RuPt (Pm-3m, No. 221) by DFT-r2SCAN -> volume 15 Å³/atom
CrRh4 (I4/m, No. 87), -1% uniaxial deformation along [100] by DFT-r2SCAN -> lattice constant c 3.820 Å, density 11.33 g/cm³, mean distance to the nearest neighbour 2.654 Å, shortest distance from Cr to its first shell of neighbours 2.647 Å, longest distance from Cr to its first shell of neighbours 2.696 Å, mean transverse strain 0.304 %